Calculated properties

crystal, symmetry, case, method, cleavage energy [J/m²]
Cu2S5Sb2, C2/m, "sheet, N = 2 layers", r2SCAN+D3(BJ), 0.4